First-principles data

r2SCAN+rVV10 gives a slab of Pca2_1 Hf0.5Zr0.5O2(111) in contact on both sides with the (111) surface of short-circuited iridium electrodes (6 cation planes thick, ordered alloy, fcc Ir strained to fit the film, abrupt single-domain model, polarization counted from cubic fluorite, polarized from bottom to top, with one O vacancy just under cation plane 3 from the bottom (by its place in the cubic fluorite), on a site that is fourfold in the bulk, one per 45 Å², neutral cell) (remark: not checked against measurements) a shortest vacancy–Zr distance after geometry optimization of 2.24 Å, a shortest vacancy–O distance after geometry optimization of 2.02 Å and a shortest vacancy–Hf distance after geometry optimization of 2.31 Å.